Simulation summary

| compound | space group | system | functional | remark | result |
|---|---|---|---|---|---|
| Fe₂PdNi₆(0 0 1) slab | C2/m | film 7.1 angstroms in thickness | PBEsol | - | density of states within about 0.2 eV of the Fermi level 1.354 states/eV per atom; spin polarisation near the Fermi level -72.60 %; largest spin moment on one atom 2.849 μB |
| SrLaAg2Ge2 | P-3m1 | neutral C interstitial, 24-atom cell | r2SCAN | - | density of states within about 0.4 eV of the Fermi level 0.429 states/eV per atom |
| ordered Ta₀.₆Nb₀.₄C(0 1 0) slab | Immm | film 8.9 angstroms in thickness | HSE06 | - | computed band gap 0.00 eV |
| ilmenite-type ZnSiO₃ | - | iron incorporated on the silicon sublattice (Fe_Si), on 1 of 8 sublattice sites | DD-RSH-CAM | doubtful: the run may have ended in a false, metastable or unconverged electronic or spin state | computed widest gap near the Fermi level 4.339 eV; computed gap between filled and empty levels 4.339 eV; net spin moment of the cell 2 μB; largest spin moment on one atom 2.741 μB |